Computed values

When the point defect Ta_Hf in HfZrO4 in No. 7 (polar orthorhombic phase, Hf and Zr in alternate (001) planes, charge -1, spin 1, about C1 symmetry, nucleus: O with 1 Hf at 2.09 Å, 1 Zr at 2.10 Å and 1 Ta at 2.11 Å, 2.11 Å from the atom with the most spin) is calculated with DFT-HSE06, the p-projected spin magnetization within the atom's PAW sphere is -0.002 electrons.
When the vapor-phase ligand metathesis of BBr3 with SiH2I2 giving BBr2I and SiH2BrI is calculated with ωB97X-D3(BJ), the B-I distance (new bond, first product) is 2.10 Å, the Mayer bond order (MBO) of the newly formed B–I bond in the first product is 1.35, the net atomic charge of B in the first product by Hirshfeld partitioning is 0.06 e, the distance between the newly bonded Si and Br atoms in the second product is 2.20 Å, the Mayer bond order of the new Si-Br bond in the second product is 1.17 and the Hirshfeld charge of the silicon atom in the second product is 0.27 e.
When an N dangling bond (backed by two Si) with added H near the interface of Si3N4 on the polar faces of Al0.25Ga0.75N (2.8 Å on the a-Si3N4 side of interface 1, Al0.25Ga0.75N(0001) metal face) is calculated with DFT-r2SCAN (remark: one site in one model; one charge is only metastable; the glass itself may hold the carrier; a lower structure may be missing; the carrier is trapped on other atoms nearby; the same calculation in HSE06 missed its lab check), the thermodynamic charge-state transition energy (+1/0) from the valence band top of Al0.25Ga0.75N is 0.41 eV.
When the recoil ejection of H from the surface of Ge(100)-(2×1) in the aligned arrangement of OH and H, one of each per dimer, the OH all on the same side of the row (primary knock-on atom H, 0.66 Å deeper than the outermost atom, 1 H–Ge bond to the slab, directed along the normal toward vacuum, 1.28 nm² cell, 0 K) is calculated with r²SCAN molecular dynamics (remark: not checked against measurements), the estimated final outward KE of ejected H following a recoil of 3.303 eV is 0.08 eV and the estimated final outward KE of ejected H following a recoil of 4.707 eV is 1.52 eV.
When the decomposition of adsorbed Ni(cyclo[CCHCHCHCH]) to an adsorbed nickel atom and adsorbed cyclo[CCHCHCHCH] on the aluminum-terminated (100) surface of NiAl is calculated with optB88-vdW//rev-vdW-DF2 (remark: the same calculation in rev-vdW-DF2 missed its lab check; the saddle has no imaginary mode on a rigid slab), the activation energy from the adsorbed reactant is 0.41 eV.
When the point defect Sr_In in ZnInGaO4 in No. 160 (ordered cell, q = -1, no phonon-electron scattering, isotropic average) is calculated with HSE06 (partly with r²SCAN force constants) + T-matrix and Boltzmann transport (remark: the same calculation in r2SCAN missed its lab check on dopants that give free carriers; the defect's scattering is probably a little low; the real, disordered material conducts heat much less well), the κ_lat(300 K) at a defect concentration of 1×10¹⁷ cm⁻³ is 24.6 W m-1 K-1, the phonon heat conductivity for 1 × 10¹⁸ defects per cubic centimetre at 300 K is 24.6 W m-1 K-1, the 300 K lattice thermal conductivity at a defect density of 1E19 cm-3 is 24.4 W m-1 K-1, the phonon thermal conductivity at 300 K and a defect density of 1 × 10²⁰ cm⁻³ is 23.0 W m-1 K-1 and the phonon heat conductivity for 1 × 10²¹ defects per cubic centimeter at 300 K is 17.4 W m-1 K-1.
We ran harmonic transition-state theory on RPBE//rev-vdW-DF2 on the reaction SiH2Br2* → SiHBr2* + H* on Mo/Si-terminated tetragonal MoSi2(110) (remark: it probably has a faster way to split; no saddle was found on the path) and found that its log10(k1/s⁻¹), forward step, T = 200 °C is 12.9, its log10(k1/s⁻¹), forward step, T = 300 °C is 13.0, its log10(k1/s⁻¹), forward step, T = 400 °C is 13.0, its log10 of the reverse rate constant in s⁻¹ at 300 °C, per site at unit coverages is 12.3 and its log10 of the reaction probability per incident gas molecule at 300 °C is 0.0.
When interstitial argon diffusion in Co in No. 225 (ferromagnetically ordered) is calculated with RPBE (remark: not checked against measurements; the small cell strains the interstitial, raising its energy; the small cell strains the saddle, raising its energy), the Em (3D diffusion, without ZPE) is 0.39 eV and the ZPE-corrected migration barrier for 3D diffusion is 0.36 eV.
We ran B2GP-PLYP-D3(BJ)//ωB97X-D3(BJ) on the gas-phase ion-pair formation e⁻ + Al(OH)(Me-amd)2 → Al(OH)(Me-amd)⁺ + Me-amd⁻ + e⁻ (Me-amd: N,N'-dimethylacetamidinato) (remark: not checked against measurements) and found that its Eth (thermochemical, 0 K) is 8.19 eV.
When an In atom (neighbours O at 2.10, 2.10, 2.15, 2.27, 2.34 and 2.34 Å; nearest metal Zn at 2.89 Å; 3.76 Å from the defect) at interstitial H (charge +1; as a hydroxyl; nearest metals Zn at 2.5 Å, Ga at 2.5 Å, Zn at 2.5 Å, In at 2.7 Å and In at 2.7 Å) in amorphous oxide with a metal composition of In:Ga:Zn = 2:1:2 is calculated with LAK ΔSCF on r²SCAN geometries (remark: not checked against measurements; a learned potential made the glass; includes a lasting rearrangement of the glass; without the cell's charged background, about 0.2 eV higher per unit of positive charge), the indium 3d core-level binding energy minus its mean value in the film without defects is -0.10 eV.
When isolated Sb(ads) at step B (triangular microfacet) of Au(111) is calculated with transition-state theory on PBEsol with r²SCAN+rVV10's prefactor (remark: the same calculation in r2SCAN+rVV10 missed its lab check on barriers), the terrace site-to-site jump frequency per path at 25 °C is 1.2e+10 s⁻¹, the terrace site-to-site jump frequency per path at 100 °C is 3.5e+10 s⁻¹ and the terrace site-to-site jump frequency per path at 250 °C is 1.2e+11 s⁻¹.
When 6-atom Sn cluster on the Ir(111) surface (adsorbed without reacting with the surface) is calculated with r²SCAN+rVV10 (remark: this method missed its lab check; a larger cell may hold a lower, longer shape), the energy difference between heaped or upright and flat-lying structures (former minus latter) is 2.07 eV.
When Co(C5H7O2)2 adsorbed on Al/Co-terminated CoAl(110) (acac: acetylacetonate) is calculated with detailed balance with unit sticking on rev-vdW-DF2 (remark: this method missed its lab check on binding energies; the program warned about an electronic state), the desorption rate constant at 200 °C, log10(k/s⁻¹) is -11.8, the desorption rate constant at 300 °C, log10(k/s⁻¹) is -5.7 and the desorption rate constant at 400 °C, log10(k/s⁻¹) is -1.5.
We ran r²SCAN molecular dynamics on the Si recoil in SiC in No. 186 (4H, one of the inequivalent sites, 4 bonds to C, 192-atom cell, T = 0 K, recoil ~3° off [000-1], 68° off the vector to a bonded neighbor, impact parameter b = 0.2 Å for C lying 3.1 Å ahead, E_PKA = 42.8 eV, single run) and found that its PE at 37.72 fs, referenced to the perfect lattice is 29.02 eV, its PE at 54.44 fs, referenced to the perfect lattice is 29.41 eV, its PE at 81.97 fs, referenced to the perfect lattice is 17.98 eV, its PE at 122.39 fs, referenced to the perfect lattice is 22.84 eV, its PE at 185.06 fs, referenced to the perfect lattice is 20.05 eV and its PE at 275.85 fs, referenced to the perfect lattice is 18.70 eV.
When the reaction W-O + NH3 → W-NH2 + H-O of one molecule with one W-O bond in non-crystalline WO3 (attack at the W of one WO6 unit, 1.83 Å bond picked for low final-state energy, leaving O shared by 2 W with a bridging angle of 112°) is calculated with transition-state theory on r²SCAN+rVV10 (remark: not checked against measurements; a learned potential made the glass; other bonds change too; its cells are open ones, with large voids; may be several orders of magnitude too high; the search is unsure in glasses with a metal; the attacked bond doesn't fully break; no tunnelling or back reaction), the common logarithm of the rate constant in s⁻¹ at T = 25 °C, given a molecule neighboring the bond is -9.4 and the log10 of the reaction rate per bond in s⁻¹ at 25 °C, in equilibrium with the gas at 1 bar is -9.4.
We ran RPBE//rev-vdW-DF2 on Hf(NH)F2 on Hf/N-terminated HfN(100) (remark: the same calculation in rev-vdW-DF2 missed its lab check) and found that its formation energy ΔEf with respect to solid hafnium and gaseous HF, NH3 and H2 is -4.90 eV.
We ran DFT-r2SCAN on polar orthorhombic (Pca21) ZrO2 with Y on 6.25% of the cation sites and Cl on 3.12% of the anion sites (stress-free, one quasi-random Zr30Y2O62Cl2 cell, single domain, axis 1 the long one and 3 along the polarization as counted from fluorite) (remark: not checked against measurements) and found that its 33 component of the piezoelectric stress tensor e is -1.86 C/m², its 31 component of the piezoelectric stress tensor e is -2.09 C/m², its 32 component of the piezoelectric stress tensor e is -2.13 C/m², its 15 component of the piezoelectric stress tensor e is -0.33 C/m² and its 24 component of the piezoelectric stress tensor e is 0.65 C/m².
When N_O–Mg_Al in theta-Al2O3 (charge +1, spin 1/2, on the O site with 3 Al at a mean 1.83 Å and the Al site with 6 O at a mean 1.93 Å, about C1 symmetry, nucleus: Mg with 5 O at 1.94 to 2.08 Å, part of the defect, 2.75 Å from the atom with the most spin) is calculated with PBEsol on HSE06 geometries, the ²⁵Mg NQCC is 14.3 MHz and the spin-up minus spin-down electron count in the atom's Voronoi cell is 0.010 electrons.
When the etch step CH2F2(g) → CH2F (on 1 O and 1 Zn) + F (on 1 Zn), with the surface's Zn-O formed, and Zn-O parted (CH2F2 breaking its C-F bond) on ZnO(10-10) (wurtzite, P6_3mc, clean surface) (1.34 nm² supercell) is calculated with transition-state theory on r²SCAN+rVV10 (remark: not checked against measurements), the decadic logarithm of the barrier-crossing frequency per vacant site in s⁻¹ from the gas at 1 Torr and 250 °C is -5.9, the decadic logarithm of the barrier-crossing frequency per vacant site in s⁻¹ from the gas at 1 Torr and 600 °C is -2.5, the log10 of the rate constant in s⁻¹ for reaction from the adsorbed state at 25 °C is -11.9, the log10 of the rate constant in s⁻¹ for reaction from the adsorbed state at 250 °C is -1.3 and the log10 of the rate constant in s⁻¹ for reaction from the adsorbed state at 600 °C is 4.4.
When an O atom (bonded to 1 In, 1 Ga and 1 Zn; 2.35 Å from the defect) at interstitial H (charge +1; as a hydroxyl; nearest metals Ga at 2.5 Å, Ga at 2.5 Å, Ga at 3.3 Å, Zn at 3.4 Å and Ga at 3.5 Å) in amorphous oxide with a metal composition of In:Ga:Zn = 1:3:2 is calculated with DFT-r2SCAN (remark: not checked against measurements; a learned potential made the glass; without the cell's charged background, about 0.2 eV higher per unit of positive charge; with the core hole its sign may differ), the O 1s binding energy shift without final-state effects, relative to the O average in the defect-free film is 0.23 eV and the O 1s binding energy shift without final-state effects, relative to the same atom in the absence of the defect is 0.22 eV.
When a bilayer of SnSSe (S-Sn-Se from the bottom) on ZrS2 in AbC BcA stacking (sites lettered from the bottom, anions in capitals, strained to a common lattice) is calculated with optB86b-vdW (remark: not checked against measurements), the electrostatic potential difference (vacuum above minus vacuum below) is 261.5 mV, the interlayer shear mode frequency in the rigid-layer approximation is 14.0 1/cm and the interlayer breathing frequency ωLB in the rigid-layer model is 33.9 1/cm.
We ran DD-PBE0 on HSE06 geometries on the point defect Ir_Al in wurtzite AlN (charge -2, spin 1, about C3v symmetry, nucleus: N with 3 Al at 1.84 Å and 1 Ir at 2.03 Å, 2.03 Å from the atom with the most spin) and found that its ¹⁴N isotropic hyperfine coupling constant is 1.12 MHz, its axial part b of the ¹⁴N hyperfine interaction (A∥ = a_iso + 2b) is -2.03 MHz, its ¹⁴N nuclear quadrupole coupling constant is 1.40 MHz and its spin-up minus spin-down electron count in the atom's Voronoi cell is 0.134 electrons.
We ran r²SCAN+rVV10 on rev-vdW-DF2 geometries on an ordered monolayer of the phosphonic acid C11H25O4P (R-PO(OH)2 → RPO3H* + H*, R = 11-hydroxyundecyl, H* on a surface anion) on bare TiO2(110) in the rutile structure (remark: this kind of calculation missed its lab check; sensitive to the slab's thickness; at one density or more, not every molecule is bonded to the surface; at one density or more, protons moved, so the layer isn't quite the equation's product) and found that its grafting density giving the lowest per-molecule energy (of 2.61, 3.49 and 5.23) is 2.61 molecules/nm².
We ran ωB97X-D3(BJ) on the transition state of the gas-phase abstraction Al(CH3CH(CH3)O)(CH3)2 + F → Al(CH3C(CH3)O)(CH3)2 + HF (reaction path with 2S+1 = 2) and found that its r(C–H) for the bond being broken is 1.31 Å, its Mayer bond order for the C-H bond being cleaved is 0.54, its d(F–H) of the forming bond is 1.34 Å and its Mayer bond index for the forming F-H bond is 0.29.
We ran RPBE//rev-vdW-DF2 on adsorbed CH2CCHC(CH2)OH on Ni–Si-terminated NiSi(010) (lattice constants ordered b < a < c) (remark: the same calculation in rev-vdW-DF2 missed its lab check on binding energies) and found that its harmonic Gibbs free energy of adsorption at 10 Pa and 200 °C is -0.51 eV, its harmonic Gibbs free energy of adsorption at 10 Pa and 300 °C is -0.19 eV and its harmonic Gibbs free energy of adsorption at 10 Pa and 400 °C is 0.12 eV.
When cobalt on Ru sites in the RuAl(110) / Ti-terminated TiN(111) coincidence interface (one solute atom per 1.64 nm², with TiN strained 1.7% and -1.2% to fit a 13:21 surface-cell match at 11.3° rotation) is calculated with RPBE (remark: the same calculation in r2SCAN missed its lab check; an idealized interface, with no sites tried inside the TiN; the conductor would break within itself first), the Rice-Wang embrittlement energy per solute atom, signed negative for embrittlers and positive for cohesion enhancers, solute ending up on the RuAl fracture surface is 0.12 eV.
When Sc in place of one Rh atom 3.7 Å below the Rh(100) surface is calculated with rev-vdW-DF2, the perpendicular height of scandium measured from the outermost atoms of the clean surface is -3.73 Å, the Sc displacement from the ideal lattice site is 0.01 Å, the distance from the scandium atom to its nearest rhodium neighbor is 2.72 Å, the Bader charge of the scandium atom is 1.43 e and the maximum host-atom displacement is 0.08 Å.
We ran HSE06+rVV10 on r²SCAN+rVV10 geometries on single Zr atom on S-deficient freestanding monolayer 1T-PtS2, with a closest pair of S atoms removed from the top and bottom surfaces (remark: not checked against measurements; may not be converged; the empty opening is metastable; a trap on the path costs more to leave; leaving the opening costs more) and found that its trans-sheet penetration energy barrier measured from the as-landed position is 0.19 eV.
We ran r²SCAN-D4//ωB97X-D3(BJ) on gaseous Mo(OOH)Br3 (remark: the singlet is spin-contaminated, so the true gap may be twice this) and found that its energy of the singlet state with respect to the triplet state is 38.6 kJ/mol.
When Cu_i–Hf_Si in alpha-quartz SiO2 in No. 154 (charge 0, spin 1/2, about C1 symmetry, nucleus: O with 2 Si at 1.63 to 1.64 Å and 1 Cu at 2.17 Å, 2.17 Å from the atom with the most spin) is calculated with DD-PBE0 on HSE06 geometries (remark: this charge is never the stable one), the isotropic ¹⁷O HFCC is -21.4 MHz, the A_dip(¹⁷O) (A∥ = A_iso + 2A_dip) is -1.86 MHz, the electric quadrupole interaction constant eQV_zz/h of O-17 is -5.27 MHz and the spin-up minus spin-down electron count in the atom's Voronoi cell is 0.016 electrons.
We ran DFT-r2SCAN on phosphorus interfacial diffusion at the coincidence-lattice interface of Ir(111) against O-terminated SiO2 α-quartz (0001) (13:4 coincidence cell, rotation angle 13.9°, SiO2 strained by -0.4% and -0.4%) (remark: this method missed its lab check; an idealized interface; metastable, as the host can rebuild around the defect) and found that its E_seg relative to the most stable bulk Ir site (negative = bound) is -3.92 eV.
When H2 adsorbed on the CH3-precovered Al-terminated RuAl(100) surface (7.4 CH3/nm²) (1.07 nm² surface supercell) is calculated with rev-vdW-DF2 (remark: this method missed its lab check on clean surfaces; a stray imaginary mode, so a lower structure may lie near), the energy of adsorption (negative = exothermic) is -0.05 eV and the change in adsorption energy relative to the clean surface (positive = weaker binding) is 0.00 eV.